DFT results

With r²SCAN, we obtain for Mg5Si [P21/m] a density of 1.84 g cm⁻³, a decomposition energy (negative if stable) of 148 meV/atom, a cohesive energy of 2.16 eV atom⁻¹ and a total density of states (TDOS) at E_F of 0.29 per eV per atom.
With r²SCAN, we obtain for nickel tungsten nitride (NiWN2) [No. 194] a density of 11.79 g cm⁻³ and a cohesive energy of 5.87 eV atom⁻¹.
Calculations on manganese cobalt phosphide (Mn3CoP3) [No. 12] with r²SCAN+rVV10 yield a density of 5.94 g cm⁻³, a decomposition energy (negative if stable) of 41 meV/atom, a cohesive energy of 4.30 eV atom⁻¹ and a total density of states (TDOS) at E_F of 0.39 per eV per atom.
Calculations on LiMoO3 [R3c] with vdW-DF3-opt2 yield a density of 4.88 g cm⁻³, a decomposition energy (negative if stable) of 44 meV/atom and a total density of states (TDOS) at E_F of 0.30 per eV per atom.